Simulation summary

formula & space group & theory & bulk modulus [GPa] & measured \\
\hline
Bi3Fe5O12 & Ia-3d & r2SCAN+U & 135 & - \\
HfSeSi & P-3m1 & r2SCAN+rVV10 & 58 & - \\
barium thorium oxide Ba2ThO4 & Pbam & r²SCAN & 93 & - \\
ordered Sr0.5Ca0.5I2 & P2/c & r2SCAN+rVV10 & 21 & - \\
AsCZr4 & Cmc21 & r²SCAN & 127 & - \\
TeO2 & I41/a & r2SCAN+rVV10 & 43 & TeO2 (tetragonal, P41212): bulk modulus 47.35 GPa (298 K, adiabatic, Hill average from single-crystal constants, ultrasonic pulse) \\
ZrGe2O6 & P-31m & r²SCAN & 236 & - \\
O26Sr23 & P4mm & r²SCAN & 82 & - \\